DFT results

| formula | symmetry | system | theory | remark | result |
|---|---|---|---|---|---|
| As1 Sb2 Se1 Y4 | Imma, no. 74 | Imma order with 62% unlike pairs | PET-OMat-S (machine-learned potential) | - | V/N 27.2 Å^3/atom |
| Al2 In1 N4 Y1 | P3m1, no. 156 | +3% biaxial strain in the (0001) plane, other dimensions held | AK13 | - | mean high-frequency relative permittivity 5.364; orientationally averaged refractive index in the long-wavelength limit 2.316 |
| La1 Sn1 | Pm-3m, no. 221 | - | HSEsol+SOC | - | mean density of states in a window of roughly ±0.2 eV centred on EF 1.160 states/eV per atom; average Fermi velocity 4.523 10⁵ m/s |
| indium(III) iodide (InI3) | - | two-dimensional (2D) nanosheet | WC | - | ionization potential 6.42 eV |
| Cu1 Ni3 Pt4 | P4/mmm, no. 123 | +3% uniaxial strain along [001] | DFT-PBEsol | - | mean density of states in a window of roughly ±0.2 eV centred on EF 1.387 states/eV per atom; spin polarization P close to the Fermi level -45.19 %; largest single-site spin moment (m_max) 0.697 Bohr magnetons; MCA energy (positive for easy-axis anisotropy) 0.192 meV per atom; Ku 2.357 MJ/m³; element-resolved orbital moment for the most magnetic element 0.016 Bohr magnetons |
| Ga2Sn4BiAs | C2 | - | DFT-r2SCAN | - | V/N 31.5 Å^3/atom |
| In3 N7 Sc4 | I4/mmm, no. 139 | at 12 GPa | DFT-PBEsol | - | energy at which optical absorption first reaches 10 per micrometre 2.663 eV; reflectivity R(λ = 589 nm) 29.20 %; index of refraction at 589 nm 3.310; imaginary refractive index (589 nm) 0.352; index of refraction at 193 nm 2.389; imaginary refractive index (193 nm) 1.578 |
| Ni5Cu3 | Cmmm | - | DFT-PBEsol | - | mean density of states in a window of roughly ±0.2 eV centred on EF 1.228 states/eV per atom; spin polarization P close to the Fermi level -51.04 %; largest single-site spin moment (m_max) 0.465 Bohr magnetons |
| SiBr4 | I-43m | - | rev-vdW-DF2 | - | energy at which optical absorption first reaches 10 per micrometre 4.476 eV; reflectivity R(λ = 589 nm) 9.652 %; index of refraction at 589 nm 1.901; imaginary refractive index (589 nm) 0.000; index of refraction at 193 nm 2.635; imaginary refractive index (193 nm) 0.599 |
| Li2 Sn1 Te3 | Cm, no. 8 | Cm order | SevenNet-0 (machine-learned potential) | - | Voigt–Reuss–Hill shear modulus 5.86 GPa; Hill Young's modulus EH 15.88 GPa; highest zone-center phonon frequency of the computed cell 295.8 cm^-1; configurational energy (Imm2 ordering taken as zero) 40.72 meV per atom; Poisson's ratio νH in the Hill approximation 0.356; polycrystalline P-wave velocity 2.449 km s⁻¹ |
| Ga5 La1 Pt1 | P4/mmm, no. 123 | - | DFT (LDA) | doubtful | mean density of states in a window of roughly ±0.2 eV centred on EF 0.441 states/eV per atom |
| Cd2 Mg3 O8 Zn3 | Cm, no. 8 | at 12 GPa | DFT-PBEsol | - | CBM effective mass 0.22 m_0 |
| Cr1 Mo8 | I4/mmm, no. 139 | - | DFT (LDA) | - | mean density of states in a window of roughly ±0.2 eV centred on EF 0.654 states/eV per atom |
| ordered Zr0.125Ti0.875S | P-6m2, no. 187 | - | PET-MAD-S 1.6 (machine-learned potential) | - | B0 121 GPa |
| Hf1 Se6 Zr2 | P-3m1, no. 164 | - | LAK | doubtful: it includes the strain energy of another functional's geometry | ΔHf -1.06 eV/atom |
| Ga5 Mg1 Pt4 | Cm, no. 8 | +2% uniaxial strain along [001] | DFT-r2SCAN | - | cell length a 13.00 angstrom; b-axis length 4.200 angstrom; lattice constant c 7.463 angstrom; density ρ 11.52 g/cm3; ⟨dNN⟩ 2.550 angstrom; shortest Pt nearest-neighbour distance 2.494 angstrom |